Within r2SCAN meta-GGA, Hf3ScZr3 (space group P6_3/m) is found to have a zz component of the Sc electric-field-gradient tensor in its principal axis system of 2.55 ×10²¹ V/m², a (V_xx − V_yy)/V_zz at the Sc site of 0.00, an absolute value of the nuclear quadrupole coupling constant of scandium of 13.5 MHz, a highest NQR transition frequency for Sc of 2.90 MHz, a zz component of the Hf electric-field-gradient tensor in its principal axis system of 8.22 ×10²¹ V/m² and a (V_xx − V_yy)/V_zz at the Hf site of 0.70.
Within r2SCAN meta-GGA, Ac2H2TeS (space group P-3m1) is found to have a zz component of the Ac electric-field-gradient tensor in its principal axis system of 19.0 ×10²¹ V/m², a (V_xx − V_yy)/V_zz at the Ac site of 0.00, a zz component of the H electric-field-gradient tensor in its principal axis system of -0.33 ×10²¹ V/m², a (V_xx − V_yy)/V_zz at the H site of 0.00, an absolute value of the nuclear quadrupole coupling constant of hydrogen of 0.023 MHz and a highest NQR transition frequency for H of 0.017 MHz.
Within r2SCAN meta-GGA, BiPt5Zn (space group P4/mmm) is found to have a zz component of the Zn electric-field-gradient tensor in its principal axis system of -0.58 ×10²¹ V/m², a (V_xx − V_yy)/V_zz at the Zn site of 0.00, an absolute value of the nuclear quadrupole coupling constant of zinc of 1.72 MHz, a highest NQR transition frequency for Zn of 0.516 MHz, a zz component of the Bi electric-field-gradient tensor in its principal axis system of -14.9 ×10²¹ V/m² and a (V_xx − V_yy)/V_zz at the Bi site of 0.00.
Within r2SCAN meta-GGA, BaCN2 (barium carbodiimide) (space group R-3m) is found to have a zz component of the N electric-field-gradient tensor in its principal axis system of 1.17 ×10²¹ V/m², a (V_xx − V_yy)/V_zz at the N site of 0.00, an absolute value of the nuclear quadrupole coupling constant of nitrogen of 0.577 MHz and a highest NQR transition frequency for N of 0.433 MHz.
Cl8PbSn2Sr (space group P-1) was studied in r2SCAN+rVV10, where its zz component of the Sn electric-field-gradient tensor in its principal axis system equals -8.58 ×10²¹ V/m² and its (V_xx − V_yy)/V_zz at the Sn site equals 0.34.
InTa4 (space group C2/m) was studied in r2SCAN meta-GGA, where its zz component of the In electric-field-gradient tensor in its principal axis system equals 10.4 ×10²¹ V/m², its (V_xx − V_yy)/V_zz at the In site equals 0.40, its absolute value of the nuclear quadrupole coupling constant of indium equals 194 MHz and its highest NQR transition frequency for In equals 31.9 MHz.
La3MoO6 (space group R-3) was studied in r2SCAN+U, where its zz component of the La electric-field-gradient tensor in its principal axis system equals -10.8 ×10²¹ V/m², its (V_xx − V_yy)/V_zz at the La site equals 0.53, its absolute value of the nuclear quadrupole coupling constant of lanthanum equals 53.7 MHz and its highest NQR transition frequency for La equals 11.2 MHz.
BRbSe3 (space group P2_1/c) was studied in r2SCAN+rVV10, where its zz component of the Rb electric-field-gradient tensor in its principal axis system equals 2.72 ×10²¹ V/m², its (V_xx − V_yy)/V_zz at the Rb site equals 0.65, its absolute value of the nuclear quadrupole coupling constant of rubidium equals 8.78 MHz, its highest NQR transition frequency for Rb equals 4.69 MHz, its zz component of the B electric-field-gradient tensor in its principal axis system equals -0.32 ×10²¹ V/m² and its (V_xx − V_yy)/V_zz at the B site equals 0.16.